Calculated properties

CuCoGe (space group P-62m)
functional: PBEsol
volume: 12.2 Å³/atom